Simulation summary

Formula  Case  Functional  Remark  Isotropic ¹³C hyperfine coupling constant [MHz]  Axial component b of the carbon-13 hyperfine tensor (A∥ = a + 2b) [MHz]  Site spin magnetisation (Voronoi-cell integration) [electrons]
diamond (C)  substitutional technetium, charge 0, spin 1/2, about D2d symmetry, nucleus: C with 4 C at 1.50 to 1.56 Å, 2.59 Å from the atom with the most spin, mean of 8 alike  PBEsol on HSE06 geometries  -  9.00  1.42  0.007
4H-SiC  molybdenum replacing silicon, 4H polytype, charge +1, spin 1/2, on the quasi-cubic site of Si, about Cs symmetry, nucleus: C with 3 Si at 1.89 to 1.91 Å and 1 Mo at 2.01 Å, 2.01 Å from the atom with the most spin  PBEsol on HSE06 geometries  a mean over unlike nuclei or directions  -11.9  1.89  0.027